DFT results

Co (0001) coating on Si3N4 (0001) (β-silicon nitride type) by r²SCAN+rVV10 with HSE06 band edges -> electron injection barrier 3.93 eV
Sn (100) coating on spinel-structured MgGa2O4 (001) by r²SCAN+rVV10 with HSE06 band edges -> electron injection barrier 1.53 eV
AlF3 (01-12) with a V2GaC (0001) overlayer by r²SCAN+rVV10 with HSE06 band edges (remark: this method failed a lab check: a barrier's change between two metals on one substrate) -> electron injection barrier 3.26 eV, hole injection barrier 7.48 eV
InAlAs2 (001)–CoZn13 interface by r²SCAN with HSE06 band edges (remark: this method failed its lab check) -> electron injection barrier 0.55 eV, hole injection barrier 0.81 eV
AlGaN2 (000-1)–Os interface by r²SCAN with HSE06 band edges (remark: this method failed its lab check) -> electron injection barrier 2.20 eV, hole injection barrier 1.99 eV
Nb3Ir on Si(110) by r²SCAN with HSE06 band edges (remark: this method failed its lab check) -> electron injection barrier 0.41 eV, hole injection barrier 0.70 eV
MgS (100) with a MoP (10-10) overlayer by r²SCAN+rVV10 with HSE06 band edges (remark: this method failed a lab check: a barrier's change between two metals on one substrate) -> electron injection barrier 1.91 eV, hole injection barrier 1.92 eV
rhombohedral MoS2 (0001) with a NiSi2 (111) overlayer by r²SCAN+rVV10 with HSE06 band edges (remark: this method failed a lab check: a barrier's change between two metals on one substrate) -> electron injection barrier 0.42 eV, hole injection barrier 0.99 eV
InGaP2 (100) [zincblende (110)] with a Ti5Se4 (100) overlayer by r²SCAN+rVV10 with HSE06 band edges (remark: this method failed a lab check: a barrier's change between two metals on one substrate) -> electron injection barrier 0.50 eV, hole injection barrier 1.28 eV
Rh (111) coating on rhombohedral perovskite-structured LaAlO3 (10−14) by r²SCAN+rVV10 with HSE06 band edges -> electron injection barrier 2.09 eV
InAlAs2 (110)–Ta2AlC interface by r²SCAN with HSE06 band edges (remark: this method failed its lab check) -> electron injection barrier 0.09 eV, hole injection barrier 1.27 eV
Ga (010) coating on SrO-terminated cubic perovskite-structured SrTiO3 (001) by r²SCAN+rVV10 with HSE06 band edges -> electron injection barrier 0.64 eV
cubic GaN (111)A with a Ta3AlC2 (0001) overlayer by r²SCAN+rVV10 with HSE06 band edges (remark: this method failed a lab check: a barrier's change between two metals on one substrate) -> electron injection barrier 0.83 eV, hole injection barrier 2.17 eV
Sb (0001) coating on GeO2 (101) (rutile type) by r²SCAN+rVV10 with HSE06 band edges -> electron injection barrier 0.41 eV
1L-ZrS3/Mo (110) by r²SCAN+rVV10 with HSE06 band edges (remark: the sheet didn't stay whole; this method failed a lab check: a barrier's change between two contacts, against spectra) -> electron injection barrier -0.015 eV, hole injection barrier 2.039 eV
Cu3Au (111) coating on ZrO2-terminated cubic perovskite-structured BaZrO3 (001) by r²SCAN+rVV10 with HSE06 band edges -> electron injection barrier 1.59 eV